DFT results

r2SCAN on r2SCAN+rVV10 geometries gives a free-standing (110) film of 2 cation layers cut from tetragonal (P42/nmc) HfO2 (indexed on a 3.6 × 3.6 × 5.2 Å cell, with 2 H2O taken up on each face per 26 Å² cell) (remark: the same calculation in r2SCAN+rVV10 missed its lab check) a surface energy (mean of both faces, relative to the crystal and free H2O at 0 K) of -0.3 J/m2.